We ran r2SCAN+U on a random substitutional alloy of LuV₀.₃₇₅Ni₀.₆₂₅O₃ (Pnma) and found that its E_f is -2.86 eV/atom.

We ran r2SCAN on a random substitutional alloy of Al₃.₄₆₇Sb₀.₅₃₃C₃ (R3̄m) (remark: The cell didn't keep the structure that is given, since its atoms moved up to 1.2 Å from their sites, so its values are those of a distorted form) and found that its E_f is 0.09 eV/atom.

When a random alloy of SnTe0.733Sb0.267 (Fm-3m) is calculated with r2SCAN+rVV10, the E_f is -0.19 eV/atom.

We ran r2SCAN on ScAl3C3 (P63/mmc) and found that its E_f is -0.49 eV/atom.

We ran r2SCAN on Cr₂CuO₆ (P1̄) and found that its E_f is -1.62 eV/atom.

When C₈H₈O₄Zn (P1̄) is calculated with r2SCAN+rVV10, the E_f is -0.50 eV/atom.

When a random alloy of Ga1.75Rh0.25Se3 (Cc) is calculated with r2SCAN, the E_f is -0.59 eV/atom.

When O2W (P21/c) is measured, the formation enthalpy is -570 kJ/mol (298 K). We ran r2SCAN+U on O₂W (P4₂/mnm) and found that its E_f is -1.99 eV/atom.

We ran r2SCAN on CaO₁₀V₄ (Pmm2) and found that its E_f is -2.71 eV/atom.

When a random substitutional alloy of Sr₃VMnO₇ (I4/mmm) is calculated with r2SCAN+U, the E_f is -2.83 eV/atom.

When ordered SnSe₀.₇₅S₀.₂₅ (Pm) is calculated with r2SCAN+rVV10, the E_f is -0.49 eV/atom.

When BiInO₃ (Pna2₁) is calculated with r2SCAN, the E_f is -1.54 eV/atom.